Computed values

non-crystalline SiO₂ with 4.1 surface OH groups per square nanometer, reaction O-H* + MoO2Cl2 → O-MoO2Cl* + HCl at a full inhibitor layer of pivalic acid (bound by tBuCOOH + OH* → C5H9O2* + H2O; 2.8 per nm²), less one molecule per cell,, 1.45 nm² supercell
functional: rev-vdW-DF2//r2SCAN+rVV10
remark: not checked against measurements; one patch of a glass that a learned potential made; the slab has a lower form
transition-state energy (relative to the separated reactants): 0.25 eV
activation barrier (from the adsorbed state): 0.71 eV
reaction energy (from the separated reactants to the adsorbed products): -0.01 eV
reaction energy (from the separated reactants to the separated products): 0.02 eV